## zirconium disulphide in #137
PET-OMAD-S (machine-learned potential) results
energy relative to the Fm-3m structure: -28.62 meV/atom